CaCoO5Ru (space group P-1) was studied in DFT (r2SCAN), where its density equals 4.84 g/cm3, its energy relative to competing phases equals 41 meV/atom and its atomization energy per atom equals 5.16 eV/atom.
InSbSe4 (space group P2/m) was studied in vdW-DF3-opt2, where its density equals 6.16 g/cm3, its energy relative to competing phases equals 80 meV/atom and its total DOS at the Fermi energy equals 0.57 per eV per atom.
Within DFT (r2SCAN), Ba4ORbSb3 (space group I4/mcm) is found to have a density of 4.99 g/cm3, an energy relative to competing phases of -29 meV/atom and an atomization energy per atom of 3.70 eV/atom.
FeMgO4 (space group P2/c) was studied in DFT (r2SCAN), where its density equals 4.07 g/cm3, its energy relative to competing phases equals 174 meV/atom and its atomization energy per atom equals 4.49 eV/atom.
Fe5Zn4 (space group I4/mmm) was studied in DFT (r2SCAN), where its density equals 7.97 g/cm3, its energy relative to competing phases equals 33 meV/atom, its atomization energy per atom equals 3.22 eV/atom and its total DOS at the Fermi energy equals 0.56 per eV per atom.
Within r2SCAN+U, Cu2NiO2 (space group C2/c) is found to have a density of 5.77 g/cm3 and an energy relative to competing phases of 168 meV/atom.
CdCs6Hg4 (space group P6_3mc) was studied in r2SCAN+rVV10, where its density equals 5.08 g/cm3, its energy relative to competing phases equals 26 meV/atom, its atomization energy per atom equals 0.98 eV/atom and its total DOS at the Fermi energy equals 0.53 per eV per atom.
Mn2ScO6 (space group P-31m) was studied in DFT (r2SCAN), where its density equals 4.55 g/cm3, its energy relative to competing phases equals 69 meV/atom, its atomization energy per atom equals 5.42 eV/atom and its total DOS at the Fermi energy equals 0.67 per eV per atom.
Within DFT (r2SCAN), N3PSi (space group P2_1) is found to have a density of 3.00 g/cm3, an energy relative to competing phases of 10 meV/atom and an atomization energy per atom of 5.30 eV/atom.
Within r2SCAN+rVV10, AlGeLiTe4 (space group I-4) is found to have a density of 4.72 g/cm3, an energy relative to competing phases of 17 meV/atom and an atomization energy per atom of 3.25 eV/atom.
Within rev-vdW-DF2, C2F6 (space group C2/m) is found to have a density of 2.25 g/cm3 and an energy relative to competing phases of 61 meV/atom.
Within r2SCAN+rVV10, InSTe (space group P2_1) is found to have a density of 4.88 g/cm3, an energy relative to competing phases of 117 meV/atom and an atomization energy per atom of 3.18 eV/atom.
Ca3CdO4 (space group Pmmn) was studied in DFT (r2SCAN), where its density equals 3.84 g/cm3, its energy relative to competing phases equals 89 meV/atom and its atomization energy per atom equals 4.99 eV/atom.
BeCu8 (space group I4/mmm) was studied in DFT (r2SCAN), where its density equals 8.66 g/cm3, its energy relative to competing phases equals 7 meV/atom, its atomization energy per atom equals 3.90 eV/atom and its total DOS at the Fermi energy equals 0.28 per eV per atom.
AgBaIn6 (space group P4/mmm) was studied in DFT (r2SCAN), where its density equals 6.98 g/cm3, its energy relative to competing phases equals -7 meV/atom, its atomization energy per atom equals 2.76 eV/atom and its total DOS at the Fermi energy equals 0.26 per eV per atom.
chalcopyrite ZnGeP2 (space group I-42d) was studied in r2SCAN+rVV10, where its density equals 4.21 g/cm3, its energy relative to competing phases equals -46 meV/atom and its atomization energy per atom equals 3.49 eV/atom. Measurements on it find a density of 4.17 g/cm³ (chalcopyrite).
Within r2SCAN+rVV10, Cs2Se4Si (space group C2/m) is found to have a density of 4.14 g/cm3, an energy relative to competing phases of -26 meV/atom and an atomization energy per atom of 3.50 eV/atom.
MnNa2S2 (space group Ibam) was studied in r2SCAN+rVV10, where its density equals 2.64 g/cm3, its energy relative to competing phases equals -13 meV/atom and its atomization energy per atom equals 3.64 eV/atom.
In4Mg2Ti (space group Cmmm) was studied in DFT-PBEsol, where its density equals 6.11 g/cm3, its energy relative to competing phases equals 62 meV/atom and its total DOS at the Fermi energy equals 0.63 per eV per atom.
GeHfS3 (space group Pnma) was studied in r2SCAN+rVV10, where its density equals 5.02 g/cm3, its energy relative to competing phases equals 5 meV/atom and its atomization energy per atom equals 5.19 eV/atom.
C4NbTi3 (space group Pm-3m) was studied in DFT (r2SCAN), where its density equals 5.66 g/cm3, its energy relative to competing phases equals 2 meV/atom, its atomization energy per atom equals 7.29 eV/atom and its total DOS at the Fermi energy equals 0.23 per eV per atom.
CePd2Al3 (space group P6/mmm) was studied in DFT (r2SCAN), where its density equals 6.63 g/cm3, its energy relative to competing phases equals -52 meV/atom, its atomization energy per atom equals 4.69 eV/atom and its total DOS at the Fermi energy equals 0.59 per eV per atom.
Na2O3Zn2 (space group P4_32_12) was studied in DFT (r2SCAN), where its density equals 4.21 g/cm3, its energy relative to competing phases equals -16 meV/atom and its atomization energy per atom equals 3.53 eV/atom.
Within MS2, In3Mg2Pd3 (space group P6_3/mcm) is found to have a density of 8.11 g/cm3 and a total DOS at the Fermi energy of 0.22 per eV per atom.